formula & symmetry & case & functional & E_ZPL (hole capture, initial charge -1) [eV] & Franck–Condon shift for hole capture at charge -1 [eV] & average vibrational quantum for hole capture by a center of charge -1 [meV] & Huang–Rhys factor S (lower bound, hole capture, q = -1) & classical activation barrier to radiationless hole capture at a centre of charge -1 [eV] & Eem (radiative h⁺ capture, initial charge -1) [eV] \\
\hline
DyRbS2 & R-3m & Fe dopant on a Dy site & r2SCAN+rVV10 with HSE06 band edges & 1.84 & 0.40 & 27 & 14.8 & 1.28 & 1.44 \\